With ωB97M-V/C-PCM//B3LYP-D4, we obtain for the aqueous cleavage of the Si-H bond of SiH-H on an edge of a ten-atom cage cut from silicon and capped with H, as on a (100) face (a cluster model of silicon) by water (in neat water with 3 additional explicit waters, direct route without adduct formation) (remark: this method missed its lab check; the change with temperature is unreliable) a log10 of the Eyring rate per bond in s⁻¹ (80 °C, in pure water) of -10.0 and a log10 of the Eyring rate per bond in s⁻¹ (160 °C, in pure water) of -7.4.
Calculations on a gallium self-interstitial in monoclinic IGZO (InGaZnO4) [P2/m, No. 10] (ordered-cation model, N↑ − N↓ equivalent to 1 μB at q = +2 and 0 μB at q = +1, q = +2 not in its lowest-energy configuration but a metastable one) with HSE06 + one-dimensional multiphonon theory (remark: one charge is never the lowest (negative U); the same atoms are lower as another defect; near or past the s-wave limit, so it only shows fast capture; such values missed their lab check badly, and real capture can be far faster) yield a direct multiphonon capture cross-section at 300 K (electron capture at charge +2) of 4.7e-12 cm², a direct multiphonon capture cross-section at 150 K (electron capture at charge +2) of 1e-11 cm², a direct multiphonon capture cross-section at 450 K (electron capture at charge +2) of 2.9e-12 cm², a direct multiphonon capture coefficient at 300 K (electron capture at charge +2) of 0.00011 cm³/s and an activation energy of the capture cross-section near 300 K (electron capture at charge +2) of -0.03 eV.
With rev-vdW-DF2, we obtain for the reaction Ti(N(CH3)2)4* + H* → Ti(N(CH3)2)3* + HN(CH3)2* on Si-terminated C54-TiSi2(111) (remark: this method missed its lab check; a lower path, on which other bonds change too, may exist; the barrier may be far too high, as the path may not begin at the reactant's lowest pose; only an estimate, as no saddle converged) an activation barrier from the separately adsorbed reactants of 1.29 eV.
With binary-encounter-Bethe (BEB) theory on Hartree-Fock orbitals with an ωB97M-V threshold, we obtain for gaseous SiH2BrI (name: bromoiodosilane) (remark: not checked against measurements) a total electron-impact ionization cross section at 10 eV of 0.0526 Å², a total electron-impact ionization cross section at 12 eV of 0.990 Å², a total electron-impact ionization cross section at 15 eV of 3.12 Å², a total electron-impact ionization cross section at 20 eV of 6.54 Å², a total electron-impact ionization cross section at 30 eV of 10.5 Å² and a total electron-impact ionization cross section at 50 eV of 12.9 Å².
Calculations on β1-PdZn with r²SCAN+rVV10//rev-vdW-DF2 (remark: not checked against measurements; counts from a falsely ferromagnetic state of an element) yield a formation energy of -0.60 eV per atom.
With HSE06-D3(BJ)//r²SCAN+rVV10, we obtain for the reaction BuCCH → C6H9* + H* (by C-H scission; BuCCH = 1-hexyne) on amorphous Al2O3 with 7.2 OH/nm² (1.11 nm² supercell) (remark: r2SCAN+rVV10 missed its lab check on barriers; a lower path may exist; one patch of a glass that a learned potential made; the slab has a lower form) a transition-state energy (relative to the separated reactants) of 0.45 eV.
With DFT (LDA), we obtain for Ta/N co-substituted tetragonal HfO2 of space group P42/nmc, with Ta on 12.5% of cation sites and N on 6.25% of anion sites (zero stress, one Hf28Ta4O60N4 special quasirandom structure (SQS)) (remark: not checked against measurements; the tetragonal cell is distorted, and is tetragonal only on average) a shortest edge of the pseudocubic cell of 4.997 Å, a middle edge of the pseudocubic cell of 5.033 Å and a longest edge of the pseudocubic cell of 5.119 Å.
Calculations on a vacancy of Hf in monoclinic HfO2 [P21/c] (net spin 0 μB at charge -2 and 1 μB at charge -3, in a metastable form at charge -2) with DFT-HSE06 (remark: one charge is never the lowest (negative U); the carrier changes its orbital on the way; one vibration describes it poorly; from an extrapolated curve; such barriers missed their lab check, and real ones can be far lower) yield a classical capture barrier from the configuration-coordinate curves (electron capture at charge -2) of 0.03 eV and a Marcus capture barrier (electron capture at charge -2) of 0.03 eV.
With DFT-HSE06, we obtain for nitrogen vacancy near the Si4O5N2/Si(001) interface (within a-Si4O5N2, 1.0 Å beyond interface 2, first shell of 3 Si) (remark: one site in one model; the defect moves or rebonds away from this site; this method missed its lab check) an isotropic Si-29 hyperfine coupling of the atom with the most spin (charge state 0) of -307.0 MHz.
With LAK + Landauer transport, we obtain for chlorine incorporated on the aluminum sublattice at the Σ5 (310) symmetric tilt grain boundary about [001] in CsCl-type NiAl (3.86 at/nm² of solute) (remark: the same calculation in r2SCAN missed its lab check on pure metals' clean boundaries; the solute changed the boundary's structure; may not be converged) a specific resistance added to the clean boundary's of 1.09 fΩ m², a specific resistance of 1.69 fΩ m², a mean electron reflection probability of 62.7 % and a Landauer conductance per area of 0.3716 ×10¹⁵ S/m².
Calculations on one W atom filling a monovacancy 3.0 Å beneath the Ru(10-10) surface with r²SCAN+rVV10 on rescaled rev-vdW-DF2 geometries (remark: the same calculation in rev-vdW-DF2 missed its lab check on pure metals) yield a substitution energy (W taken from solid W, Ru returned to solid Ru) of -0.41 eV and a segregation energy (from the like site 4.6 Å deep, negative if this site is favored) of -0.21 eV.
Calculations on an O atom (bonded to 2 In and 2 Zn at 1.98 to 2.22 Å) in amorphous oxide with a metal composition of In:Ga:Zn = 4:2:3 (defect-free quenched configuration #2) with DFT-r2SCAN (remark: such values missed their lab check; a learned potential made the glass) yield a quadrupole coupling C_Q of ¹⁷O of 1.47 MHz and a field-gradient asymmetry η of 0.61.